Q: What does r2SCAN+rVV10 give for CsBaBi (P-62m)?
A: The calculated lowest direct bandgap is 0.54 eV.

Task: estimate the r2SCAN+rVV10 result for VOBr (Pmmn).
Answer: calculated lowest direct bandgap 0.87 eV

Q: What does hybrid DFT (HSE06) give for BaZrSe3 (P-1)?
A: The calculated lowest direct bandgap is 2.61 eV.

Experiment gives Na2Ti3O7 (P21/m) an optical gap of 3.7 eV (pristine, undoped, UV-vis diffuse reflectance).
Task: estimate the r2SCAN+rVV10 result for Na2Ti3O7 (P21/m).
Answer: calculated lowest direct bandgap 3.60 eV